DFT results

Q: What does optB88-vdW//rev-vdW-DF2 give for the reaction TiCl4* + H* → TiCl3* + HCl* on Al-terminated Al3Ti(110) precovered with 17.1 H per nm² (1.4 nm² cell) (remark: the same calculation in rev-vdW-DF2 missed its lab check on clean surfaces' barriers; the barrier may be far too high, as the path may not begin at the reactant's lowest pose; the surface itself rearranges; the layer rearranges into a higher form than its reference, and a lower one may exist; the search may have missed a lower arrangement of the layer; it binds differently on the clean surface)?
A: The difference in gas-referenced transition-state energy between the covered and clean surfaces (covered − clean) is 1.55 eV.

Q: What does r2SCAN+rVV10//rev-vdW-DF2 give for Ru(acac)2(CO)2* → Ru(acac)(CO)2* + acac* on Ru(0001)/O (7.5 O per nm²) (1.59 nm² cell, acac: acetylacetonate) (remark: the same calculation in rev-vdW-DF2 missed its lab check on clean surfaces' barriers; only an estimate, as no saddle converged; the clean surface's value is doubtful)?
A: The difference in gas-referenced transition-state energy between the covered and clean surfaces (covered − clean) is 1.18 eV.